DFT results

orthorhombic Rb2MoS4 (Pnma) was studied in r²SCAN+rVV10 shifted to the HSE06 gap, where its index of refraction for a-polarized light (589 nm) equals 2.58, its index of refraction along b at a wavelength of 589 nm equals 2.68 and its index of refraction for c-polarized light (589 nm) equals 2.66. C13H8CuF3N2Se (C2/m) was studied in r²SCAN+rVV10 shifted to the HSE06 gap, where its refractive index at 589 nm in a direction 48° from the a axis equals 1.63, its index of refraction along b at a wavelength of 589 nm equals 2.29 and its n at 589 nm along the indicatrix axis 23° from the crystallographic c axis equals 2.32. triclinic C10H14CdN8O2 (P-1) was studied in r²SCAN+rVV10 shifted to the HSE06 gap, where its n at 589 nm along the indicatrix axis 29° from the crystallographic c axis equals 1.57, its refractive index at 589 nm in a direction 49° from the a axis equals 1.64 and its refractive index at 589 nm for light polarized at 16° to b equals 1.89. Within r²SCAN shifted to the HSE06 gap, trigonal LiGaSnF6 (P312) is found to have an ordinary index no at 589 nm (E ⊥ c) of 1.65 and an index of refraction for c-polarized light (589 nm) of 1.66. Within r²SCAN shifted to the HSE06 gap, orthorhombic BaTeO4 (Pbcn) is found to have an index of refraction for a-polarized light (589 nm) of 1.79, an index of refraction along b at a wavelength of 589 nm of 1.82 and an index of refraction for c-polarized light (589 nm) of 1.80. Within r²SCAN shifted to the HSE06 gap + spin-orbit coupling, rhombohedral Li2PbSnBr6 (R3) is found to have an ordinary index no at 589 nm (E ⊥ c) of 2.30 and an index of refraction for c-polarized light (589 nm) of 2.24. Within r²SCAN+U shifted to the HSE06 gap, monoclinic Ba2Mn(HPO4)2(H2PO4)2 (P21/c) is found to have an index of refraction along b at a wavelength of 589 nm of 1.62, a refractive index at 589 nm in a direction 37° from the a axis of 1.63 and a n at 589 nm along the indicatrix axis 27° from the crystallographic c axis of 1.66. monoclinic C6H5IO (P21/c) was studied in r²SCAN+rVV10 shifted to the HSE06 gap, where its index of refraction along b at a wavelength of 589 nm equals 1.99, its refractive index at 589 nm in a direction 29° from the a axis equals 2.05 and its n at 589 nm along the indicatrix axis 39° from the crystallographic c axis equals 2.10. Within r²SCAN shifted to the HSE06 gap, SrTeF6 (C2/m) is found to have a refractive index at 589 nm in a direction 26° from the a axis of 1.67, an index of refraction along b at a wavelength of 589 nm of 1.68 and a n at 589 nm along the indicatrix axis 45° from the crystallographic c axis of 1.72. Within r²SCAN+rVV10 shifted to the HSE06 gap, orthorhombic Hf2Se3S (Pmn21) is found to have an index of refraction for a-polarized light (589 nm) of 4.11, an index of refraction along b at a wavelength of 589 nm of 4.09 and an index of refraction for c-polarized light (589 nm) of 2.98. Sc3BS6 (Cmc21) was studied in r²SCAN shifted to the HSE06 gap, where its index of refraction for a-polarized light (589 nm) equals 2.96, its index of refraction along b at a wavelength of 589 nm equals 2.86 and its index of refraction for c-polarized light (589 nm) equals 2.88. trigonal LaCuZnAs2 (P3m1) was studied in r²SCAN shifted to the HSE06 gap, where its ordinary index no at 589 nm (E ⊥ c) equals 4.35 and its index of refraction for c-polarized light (589 nm) equals 3.95.